First-principles data

a-InGaZnO (In:Ga:Zn = 2:1:2), O atom (bonded to 1 In, 1 Ga and 1 Zn; 2.99 Å from the defect) at interstitial H (charge +1; as a hydroxyl; nearest metals Zn at 2.5 Å, Zn at 2.5 Å, Ga at 2.5 Å, In at 2.7 Å and In at 3.2 Å) by DFT (r2SCAN) (remark: such values missed their lab check; a learned potential made the glass) => ¹⁷O QCC (C_Q) 4.03 MHz, EFG asymmetry parameter η 0.75
diffusion of the Si vacancy along the coincidence interface of C54 TiSi2(001) with Ta-terminated WC-type TaN(0001), 7:19 commensurate surface cells, twist angle 4.2°, in-plane strains of -1.2% and -1.8% in TaN, axes chosen so that a < b < c by RPBE (remark: the same calculation in r2SCAN missed its lab check; an idealized interface) => defect segregation energy with respect to bulk TiSi₂ (negative = bound) -1.17 eV
amorphous In-Ga oxide (In:Ga = 1:5), O atom (bonded to 2 In and 2 Ga at 1.91 to 2.36 Å), defect-free, quenched sample 4 by DFT (r2SCAN) (remark: such values missed their lab check; a learned potential made the glass; the sign means little, as η is near 1) => ¹⁷O QCC (C_Q) -1.61 MHz, EFG asymmetry parameter η 0.90
germanium-I, substitutional Ga impurity complexed with H in an interstitial position, at the measured lattice, charge 0, Cs but nearly C3v symmetry, local vibrational mode: the highest of 3, mainly a stretch of Ge-H by DFT (r2SCAN) => mode kinetic energy fraction on the defect H 0.99, angle of the mode eigenvector to a ⟨111⟩ axis at the defect's hydrogen atom 0 °
WSe₂ monolayer, one impact of a neutral 25 eV Ar atom, along the surface normal, aimed 0.1 Å off the outermost atom (Se), line of flight 0.10 Å from Se at the top and 1.81 Å from W 1.7 Å down from the top, substrate at 0 K, at maximum projectile force by r²SCAN+rVV10 on r²SCAN geometries (remark: not checked against measurements; one trajectory, not a mean) => system potential energy measured from that of the unperturbed target and the free projectile 17.16 eV
additional C atom in a-W₆₄B₂₀N₁₆, one supercell, lowest-energy site, W at 2.06, 2.08, 2.12, 2.25 and 2.26 Å by DFT (r2SCAN) (remark: a most stable site has a host atom moved to another place, and a lower one may have been missed; a learned potential made the glass) => Bader charge QB of carbon -1.42 e, approximate V̄_C per atom 1.8 Å^3, maximum host-atom displacement (B atom) 4.08 Å
copper solute at the Σ3[1-10](112) symmetrical tilt grain boundary in body-centered cubic tungsten, 0.74 nm² per solute atom by DFT (PBEsol) (remark: only its sign in r2SCAN was checked against measurements) => ΔW_sep per solute atom (Rice-Wang), solute at the most stable site of either fracture surface, negative for embrittlement -1.23 eV
HfSiO4 (I41/amd), N on O's site next to Y on Hf's site, charge 0, Cs symmetry, local vibrational mode: the only one, mainly a stretch of Si-N, in a phonon gap by HSE06 at r²SCAN's lattice (remark: its lab check passed, but had no case like this) => mode frequency (harmonic) 836 cm-1
In_P in free-standing monolayer phosphorene by rev-vdW-DF2 => equilibrium charge state at midgap 0.00 e
bare Al(111) surface, Ga atom (in C2H6Ga; bonded to 2 C, and to 3 Al of the surface) of the adsorbed product of the step GaMe3 → GaMe2* + Me*, adsorbate coverage of 0.91 per nm² by r²SCAN ΔSCF on r²SCAN+rVV10 geometries (remark: not checked against measurements; the product may have lower forms) => work-function-corrected Ga 2p3/2 core-level shift relative to Ga bonded to 3 C in gaseous GaMe3 (adsorbate-free surface Φ added) -2.82 eV, initial-state part of the Ga 2p3/2 shift (relative to Ga bonded to 3 C in gaseous GaMe3, after adding the adsorbate-free surface's work function) 0.54 eV, final-state (screening) part of the Ga 2p3/2 shift (relative to Ga bonded to 3 C in gaseous GaMe3, after adding the adsorbate-free surface's work function) -3.36 eV
gaseous Cr(C6H6)(CO)2⁻, doublet, anion of: (benzene)dicarbonylchromium by ωB97X-D3(BJ) => zero-point energy EZP 3.196 eV
homogeneous gas reaction in which TaI₅ and GeH₄ swap ligands to yield TaHI₄ and GeH₃I by r²SCAN-D4//ωB97X-D3(BJ) (remark: not checked against measurements) => H(products) − H(reactants) at 298 K 21.4 kJ/mol